initially clean Rh(111) after adsorption of 24.1 F atoms per nm², A = 0.75 nm² per surface cell / r2SCAN+rVV10 (remark: a rebuilt layer, which a real surface needn't reach; from a provisional projection; r2SCAN+rVV10's magnetism here may be an artefact) / arithmetic mean of the F-Rh ICOHP over added F atoms bonded to 2 Rh: -2.58 eV / mean fluorine–rhodium bond order (ICOBI) for added fluorine bound to 2 Rh: 0.35
first transition state in the aqueous cleavage of the Ga-O bond of Ga(OH)2(H2O)-OSi(OH)3 (a cluster model of a silicate of Ga) by H2O2 (keeping its O-O bond), 3 further explicit waters, etchant at 1 mol/L, a path on which the metal first binds the new group; at this point: Ga-O forms / B3LYP-D4/C-PCM / Ga–O(leaving group) distance: 1.857 angstrom / magnitude of the unstable-mode frequency: 57 cm-1 / d(Ga–O) of the forming bond: 2.847 angstrom / angle between the forming bond and the leaving-group bond: 76 degrees
diamond cubic Si (Fd-3m), Bi on Si's site next to Pt on Si's site, charge 0, spin 1/2, about Cs symmetry, nucleus: Si with 4 Si at 2.34 to 2.36 Å, 3.61 Å from the atom with the most spin, mean of 2 alike / DD-PBE0 on HSE06 geometries (remark: the ground state is unsure; the isotropic part lacks core polarization) / ²⁹Si isotropic hyperfine coupling constant: -12.8 MHz / ²⁹Si dipolar hyperfine coupling T (A∥ = a_iso + 2T): -2.31 MHz
adsorbed Rh2 cluster on an α-cristobalite SiO2(101) slab with areal densities of 2.4 nm⁻² for OSi(CH3)3 and 2.4 nm⁻² for OH / r2SCAN+rVV10 (remark: this method missed its lab check; reactions weren't searched for, so a lower one may exist) / relative energy of the surface-bond-cleaving geometry versus the lowest-lying intact geometry: -1.62 eV
O_i near the a-HfO2/a-InGa3Zn2O8 interface, d = 0.7 Å from interface 1 into a-HfO2, bonding: 1 O (q = +2), 2 Hf + 2 Zn (q = -2) / DFT (r2SCAN) (remark: one site in one model; the glass itself may hold the carrier; includes a wider rearrangement of the stack; not converged with the cell's size; its depth differs with its charge; the same calculation in HSE06 missed its lab check) / E_t − E_v (+1/0), a-InGa3Zn2O8: 0.66 eV
substitutional Cu on Si sites at the (114)[1-10] symmetric tilt grain boundary of C11b-MoSi2, solute on the Si site 2.6 Å away from the interface plane, boundary area of 0.81 nm² per solute atom / DFT (r2SCAN) (remark: not checked against measurements) / segregation energy from substitutional solution in the MoSi2 bulk (negative when the solute is bound): -0.44 eV
cubic Y2O3 (No. 206), silicon incorporated on the yttrium sublattice paired with silicon incorporated on the yttrium sublattice, charge +1, spin 1/2, on the Y site with 6 O at a mean 2.28 Å and the Y site with 6 O at a mean 2.28 Å, about C1 symmetry, nucleus: Y with 6 O at 2.17 to 2.56 Å, with the most spin / hybrid DFT (HSE06) (remark: this charge is never the stable one) / spin-up minus spin-down electron count in the atom's Voronoi cell: 0.280 electrons / s contribution to the site's PAW-sphere spin magnetisation: 0.024 electrons / p contribution to the site's PAW-sphere spin magnetisation: 0.032 electrons / atomic d spin population ρ_d (PAW sphere): 0.141 electrons / N_f↑ − N_f↓ in the atom's PAW sphere: 0.002 electrons
a-In-Ga-O (cation ratio In:Ga = 2:1), O atom (neighbours Ga at 1.83 Å (which has 4 O), Ga at 1.96 Å (6 O), In at 2.16 Å (6 O)), undefected host, quenched structure no. 2, broadening width 1 eV, energies corrected to reproduce the experimental peak in ZnO / r2SCAN with a full core hole (remark: such values missed their lab check; a learned potential made the glass) / O K-edge onset energy (σ = 0.25 Mb): 532.51 eV / centre of gravity of the oxygen K-edge X-ray absorption spectrum over 528–548 eV: 538.52 eV / O K-edge XAS peak position (1st of 3 peaks): 534.9 eV / energy of the 2nd of 3 maxima in the oxygen K-edge X-ray absorption spectrum: 539.2 eV / oxygen K-edge NEXAFS peak position (3rd peak out of 3): 541.2 eV
non-crystalline In–Ga–Zn oxide with [In]:[Ga]:[Zn] = 1:4:1, O atom (neighbours Ga at 1.86 Å (which has 4 O), Ga at 1.90 Å (4 O), Ga at 2.03 Å (5 O); 2.52 Å from the defect) at an O vacancy (charge +2; the missing O was bonded to 1 In and 2 Ga; nearest metals Ga at 2.6 Å, In at 2.6 Å, Ga at 2.8 Å, Ga at 3.0 Å and Ga at 3.2 Å) / r2SCAN with half a core hole (remark: such values missed their lab check; a learned potential made the glass) / O K-edge XANES onset shift (same atom, with defect minus without): 0.32 eV / defect-induced shift of the same atom's O K-edge absorption centroid: -0.20 eV
the gas-phase ion-pair formation e⁻ + PMe2(SiMe3) → PMe(SiMe3)⁺ (rearranged) + CH3⁻ + e⁻ / ωB97M-V//ωB97X-D3(BJ) (remark: not checked against measurements) / thermodynamic energy threshold E_thr at 0 K: 9.91 eV
ZrC (No. 225), lithium diffusion via vacancies, on the Zr sublattice, in a pair with one Zr vacancy / RPBE on r2SCAN geometries (remark: not checked against measurements; activation energies built on it missed their lab check) / 3D migration barrier: 4.67 eV / energy of the highest solute–vacancy exchange transition state above the lowest-energy solute–vacancy pair: 3.99 eV
Si0.5Ge0.5(100), with OH on each dimer's Si and H on its Ge, on alternate sides of the row, etch step (*Ge)2(*GeH)Si(OH) + HF(g) + H2O(g) → (*Ge)2SiF(OH) + *GeH2 + H2O(g) (HF breaking the Si-Ge dimer bond, with H2O as the proton's relay), at the Si that starts bonded to O at 1.66, Ge at 2.39, Ge at 2.39 and Ge at 2.46 Å, whose 2.46 Å bond breaks, 1.22 nm² cell / transition-state theory on RPBE//r2SCAN+rVV10 (remark: r2SCAN+rVV10 missed its lab check on barriers; one random arrangement of the alloy; this method's largest rise lies between other states) / log10 of the rate constant in s⁻¹ for passage from the adsorbed state through the TS at 25 °C: -8.2 / log10 of the rate constant in s⁻¹ for passage from the adsorbed state through the TS at 250 °C: -0.3 / log10 of the rate constant in s⁻¹ for passage from the adsorbed state through the TS at 600 °C: 3.8
rutile TiO2 supercell (16 formula units) with 1 W substituting for Ti and 2 N for O, lowest-energy ordering among those sampled, stress-free, SG Fmm2, parent rutile axes with a ≤ b, single domain at 0 K under clamped (fixed-strain) conditions / DFT-LDA (remark: the same calculation in r2SCAN+rVV10 missed its lab check; the cell is polar, so this may be a frozen ferroelectric's response; undoped rutile TiO2 comes out much too soft) / differential permittivity along b averaged over fields from −1 to +1 MV/cm: 177 / change in polarization along b on applying 1 MV/cm: 15.54 μC/cm2 / stored energy density ∫E dP from 0 to 1 MV/cm along b: 6.89 J/cm³
reaction SiH2I2* → SiHI2* + H* on Si-terminated IrSi(011) (axes b < a < c) precovered with 2.5 CH2CHCH2 per nm², lateral cell area: 1.57 nm² / harmonic transition-state theory on r2SCAN+rVV10//rev-vdW-DF2 (remark: the same calculation in rev-vdW-DF2 missed its lab check on clean surfaces' barriers) / common logarithm of the reaction probability per surface collision from the gas phase at 300 °C, layer blocking not included: -3.3
RuSi (No. 221), cobalt diffusion via vacancies, on the Si sublattice, in a pair with one Si vacancy / optB86b-vdW on r2SCAN geometries (remark: not checked against measurements; a structure wasn't relaxed in its final electronic state; may not be converged with the cell's size) / solute–vacancy binding energy (positive = attractive): 0.10 eV
ordered Hf0.5Zr0.5O2 (No. 7), nitrogen incorporated on the oxygen sublattice paired with lanthanum incorporated on the zirconium sublattice, polar orthorhombic phase, Hf and Zr in alternate (001) planes, charge +2, at a 3-fold site of O, C1 symmetry, local vibrational mode: the only one / HSE06 at r2SCAN's lattice (remark: its lab check passed, but had no case like this) / harmonic vibrational wavenumber: 998 cm-1